{"formula": "As1 Cs2 P2", "sg": "C2/m, #12", "xc": "PET-OMat-S (machine-learned potential)", "elastic Debye temperature θ_D [K]": 138.9}
{"formula": "Cd3 Te5 Zn2", "sg": "Cm, #8", "xc": "PET-MAD-S 1.6 (machine-learned potential)", "elastic Debye temperature θ_D [K]": 178.2}
{"formula": "Re3 Ti5", "sg": "Pmm2, #25", "xc": "GGA-PBEsol", "elastic Debye temperature θ_D [K]": 368.2}
{"formula": "C2 N1 Te3 Y6", "sg": "C2/m, #12", "xc": "GGA-PBEsol", "elastic Debye temperature θ_D [K]": 372.1}